Calculated properties

- orthorhombic Ti₂SiGeO₈ (Imm2, no. 44), biaxial ε∥ = -1%, (001) plane: PBEsol strain energy Es 2.297 meV/atom, average in-plane stress (tensile positive) -3.946 GPa
- HfZrTiSe₆, two-dimensional crystal, isotropic in-plane strain of +1.5%: CHGNet 0.3.0 (machine-learned potential) strain energy Es 2.050 meV/atom, mean in-plane stress (σxx + σyy)/2 (negative in compression) 0.523 N/m
- LiBiO3 (R-3c), +2% biaxial strain in the (0001) plane, other dimensions held: MACE-MPA-0 (machine-learned potential) strain energy Es 7.486 meV/atom, average in-plane stress (tensile positive) 4.562 GPa
- cubic Sr₂HfTiO₆ (Fm3̄m, no. 225), (001) in-plane biaxial strain of +2%, no out-of-plane cell relaxation: PBEsol (remark: doubtful) strain energy Es 12.79 meV/atom
- CaF2 (Fm-3m), +2% biaxial strain in the (001) plane: r2SCAN strain energy Es 5.438 meV/atom, average in-plane stress (tensile positive) 3.626 GPa
- monoclinic Ga₃ScO₆ (Cm, no. 8), biaxial ε∥ = -2.4%, (001) plane: MACE-MPA-0 (machine-learned potential) strain energy Es 12.54 meV/atom, average in-plane stress (tensile positive) -7.338 GPa
- tetragonal Zr₃GeO₈ (I4̄2m, no. 121), uniaxial [100] strain of +1%, laterally clamped: rigid-ion Morse (force field) strain energy Es -16.15 meV/atom, uniaxial normal stress (compression negative) -3.542 GPa
- orthorhombic AgCuHgI₄ (P222, no. 16), biaxial ε∥ = +1.6%, (100) plane: PBE strain energy Es 0.827 meV/atom, average in-plane stress (tensile positive) 0.233 GPa